Computed values

rev-vdW-DF2 predicts that surface decomposition of SiHI* to SiH* + I* on the Si termination of Mo<sub>5</sub>Si<sub>3</sub>(110) has a Si-I distance in the transition state (breaking bond) of 2.76 Å, a magnitude of the transition state's imaginary frequency (rigid slab) of 46 cm-1, a net Bader charge on the adsorbate in the transition state of -0.26 e and a zero-point correction to the forward barrier of -0.02 eV.
rev-vdW-DF2 predicts that the reaction SiH2I2* → SiH2I* + I* on Ru/Si-terminated CsCl-type RuSi(110) precovered with 5.1 I per nm² (0.97 nm² cell) (remark: the barrier may be too low, as DFT didn't follow the whole path) has a Si-I distance in the transition state (breaking bond) of 3.10 Å, a magnitude of the transition state's imaginary frequency (rigid slab) of 74 cm-1, a net Bader charge on the adsorbate in the transition state of -0.17 e and a zero-point correction to the forward barrier of -0.06 eV.